The 24 Zn atoms in a-InGaZnO4 (cooling rate 3 K/ps) (no defects, quench #6) was studied in r²SCAN (remark: not checked against measurements; a learned potential made the glass), where its standard deviation over atoms of the initial-state Zn 1s shift equals 0.34 eV, its lowest initial-state Zn 1s binding-energy shift (relative to their mean) equals -0.54 eV and its highest initial-state Zn 1s binding-energy shift (relative to their mean) equals 0.79 eV.

The 12 Zn atoms in amorphous gallium zinc oxide with an atomic Ga:Zn ratio of 5:1 (no defects, quench #4) was studied in r²SCAN (remark: not checked against measurements; a learned potential made the glass), where its standard deviation over atoms of the initial-state Zn 1s shift equals 0.28 eV, its lowest initial-state Zn 1s binding-energy shift (relative to their mean) equals -0.43 eV and its highest initial-state Zn 1s binding-energy shift (relative to their mean) equals 0.47 eV.